Simulation summary

ScTiCu4In2 [P4/mmm] | PET-OMat-S (machine-learned potential) | bulk modulus B_0: 103 GPa
H4SnNCl3 [R3], at 4.5 GPa | HSE06+D3 | volume: 16.4 Å3/atom
Ir4SbAs3Se4 [R3] | N12 | volume: 17.9 Å3/atom
Hf3TiBi2P2 [P3m1] | r²SCAN | volume: 20.6 Å3/atom
CsIO3 [Pmn21] | HSE06 | lattice parameter a: 6.709 Å | cell parameter along the b axis: 4.722 Å | c-axis lattice parameter: 6.732 Å | mass density: 4.794 g/cm^3 | ⟨d_NN⟩: 2.091 Å; vs experiment: CsIO3 (phase not stated): density = 4.934 g/cm³ (293 K)
lithium tetrathioantimonate [P-43m], +1% biaxial strain in the (001) plane | PBEsol | lowest zone-center optical phonon frequency (negative if imaginary): 112.9 cm-1
In2Ga3SbAs4 [R3m] | HSE06 | computed band-gap energy: 0.00 eV
CdPbGeO4 [Pmc21], +1.6% biaxial strain in the (100) plane | LDA | density of states N(E) averaged over approximately E_F ± 0.4 eV: 0.136 states/eV per atom